Calculated properties

| compound | symmetry | system | functional | computed band-gap energy [eV] |
|---|---|---|---|---|
| RuWV4 | P4/mmm, tetragonal | (101) surface, 11.3 Å thin film | vdW-DF3-opt1 | 0.0 |
| Cs2Ag2TiTe4 | P2 | - | hybrid DFT (HSE06) | 1.6 |